When the band of the skeletal bend at Hf bonded to seven O (mixed with the Mo-C stretch of C bonded to Mo and O; one mode per cell) at the reacting site after the step Mo(CO)6 → Mo(CO)5* + CO on HfO₂(-111) (monoclinic, hydroxylated, terminal OH 2.3/nm², bridging OH 2.3/nm²) (1.3 nm² cell) is calculated with r²SCAN+rVV10 (remark: such values missed their lab check in r2SCAN+rVV10; the product may have lower forms), the vibrational frequency in the harmonic approximation is 463 1/cm and the ω_harm (D in place of H) is 463 1/cm.
When interstitial H in amorphous In-Ga-Zn oxide (In:Ga:Zn = 3:1:2) (charge -1, as a hydroxyl whose O is bonded to Zn at 1.94 Å, In at 2.13 Å, with the next O 1.51 Å from H) is calculated with r²SCAN (remark: a learned potential made the glass; this method's wavenumbers just missed their lab check), the harmonic wavenumber of the O–H stretching mode is 2550 1/cm, the interatomic distance of the O–H bond is 1.023 Å and the Bader atomic charge of H is 0.62 e.
We ran r²SCAN with semicore states on a Zn atom (bonded to 4 O at 1.91 to 2.01 Å) (the lower in coupling of 2 such) in a-In-Zn-O (cation ratio In:Zn = 1:5) (defect-free, quenched sample 2) (remark: such values missed their lab check; a learned potential made the glass) and found that its ⁶⁷Zn NMR quadrupolar coupling parameter C_Q is -20.5 MHz.
We ran rev-vdW-DF2 on cyclo[CH(SiH₃)CHCHCHCH] in the adsorbed state on the (210) facet of TiSi terminated by silicon (Miller indices for b < c < a) (remark: this method missed its lab check on binding energies) and found that its harmonic Gibbs free energy of adsorption at 10 Pa and 200 °C is -0.30 eV, its harmonic Gibbs free energy of adsorption at 10 Pa and 300 °C is -0.01 eV and its harmonic Gibbs free energy of adsorption at 10 Pa and 400 °C is 0.29 eV.
When a Cl atom (in Cl4Ta; bonded to Ta) of the adsorbed product of the step O-H* + TaCl5 → O-TaCl4* + HCl on α-cristobalite SiO₂ (101) with silanol number αOH = 4.9 nm⁻² (single silanols) (coverage 0.61 per nm²) is calculated with PBEsol ΔSCF on r²SCAN+rVV10 geometries (remark: not checked against measurements; the product may have lower forms), the Cl 2p3/2 CLS w.r.t. site-averaged Ta-bound Cl in TaCl₅(g) is -0.63 eV.
When Ru on W's site in WO3 in P21/c is calculated with r²SCAN with HSE06 band edges (remark: less sure for a partly filled d or f shell; a lower state may be missing; the host's gap is unsure), the (2-/4-) charge transition level above the VBM is 2.77 eV and the (2-/4-) charge transition level below the CBM is 0.33 eV.
When vacancies created by randomly removing Pt atoms in Al1 Pt1 in P2₁3 (6.2 per 100 lattice sites, or 12% of the Pt sites) is calculated with LDA on PBEsol geometries, the density of states at the Fermi level is 0.23 states/(eV atom).
When a free pair of neutral molybdenum and technetium atoms (lowest electronic state found, relative to the separate atoms) is calculated with scalar-relativistic PBE0 (remark: not checked against measurements), the interaction energy at a separation of 0.7 Å is 877.0 eV, the interaction energy at a separation of 0.8 Å is 518.9 eV, the interaction energy at a separation of 0.9 Å is 302.2 eV, the interaction energy at a separation of 1 Å is 176.5 eV, the interaction energy at a separation of 1.1 Å is 103.3 eV and the interaction energy at a separation of 1.2 Å is 59.80 eV.
We ran r²SCAN on a vacancy of Al in α-Al2O3 in R-3c (net spin 3 μB at charge 0 and 2 μB at charge -1) (remark: the spin is unsure; such barriers missed their lab check, and real ones can be far lower) and found that its non-radiative hole-capture barrier by Marcus theory, starting from charge state -1 is 0.01 eV.
When the reaction Co(Cp)* → Co(cyclo[CCHCHCHCH])* + H* on Co(0001) is calculated with rev-vdW-DF2 (remark: this method puts whole depositions too far uphill), the reaction energy at infinite separation of the adsorbed species is 0.10 eV.
We ran B3LYP-D4/C-PCM on the intermediate in the aqueous oxidation of the Ge-Si bond of GeH(OH)2-SiH3 (a cluster model of SiGe) by HO2⁻ (3 further explicit waters, etchant at 1 mol/L, multistep oxidation; at this point: with the bond whole) and found that its Ge-Si bond distance (bond to the leaving group) is 2.418 Å.
We ran r²SCAN on Ti migration by the interstitial mechanism in NiSi in Pnma (axes b < a < c) and found that its q_Bader(Ti) at the transition state is 1.23 e, its μ(Ti) at the transition state is 0.0 μB, its V_rel (saddle point) is 20.3 Å3, its d_min(Ti-Ni) at the TS is 2.32 Å and its d_min(Ti-Si) at the TS is 2.32 Å.
When SiGe (F-43m) with Bi on 6.25% of the Ge sites (1.5×10²¹ cm⁻³) (ordered alloy, periodic array of neutral dopants, at the undoped r2SCAN lattice, no spin-orbit coupling) is calculated with TASK on r²SCAN geometries (remark: the same calculation in HSE06 missed its lab check), the theoretical ΔEg on doping (host-like band edges) is -0.173 eV.
We ran r²SCAN on O interstitial in a monoclinic ZrO₂(010) stack sandwiched between TiN(001) electrodes, with 5.5 more O atoms per nm² (2.5 Å from the electrode's outer plane at interface 1, 9.2×10¹³ per cm²) (remark: one site in one model; only its sign was checked against measurements) and found that its change in electron barrier height, ΔΦB,n (positive = higher EWF) is 0.18 eV.
When a superlattice of alternating (111) layers of perovskite SrTiO₃ and SrHfO₃ (1 and 3 cation planes in turn, stress-free, space group P21/c, pseudocubic axes a ≤ b ≤ c) is calculated with GGA-PBEsol (remark: not checked against measurements), the unit-cell edge length a is 4.020 Å, the cell length b is 4.033 Å, the c-axis lattice constant is 4.033 Å, the volume per formula unit is 65.37 Å3, the mean interoctahedral B–X–B bond angle is 159.2 deg and the max. cell-angle deviation from 90° is 0.1 deg.
We ran transition-state theory on rev-vdW-DF2//r²SCAN+rVV10 on the reaction O-H* + MoO2Br2 → O-MoO2Br* + HBr on hydroxylated monoclinic ZrO₂(-111) with 4.5 bridging OH nm⁻² (1.33 nm² cell, gas at 10 Pa) (remark: this method missed its lab check on sticking probabilities; includes a rearrangement of the surface; the adsorbed molecule has a nearly broken bond; with estimated vibrations) and found that its kB T² d ln k/dT for the reaction from the adsorbed state at 250 °C is 0.40 eV and its decadic logarithm of the rate coefficient in s⁻¹ for reaction out of the adsorbed state at 250 °C is 7.9.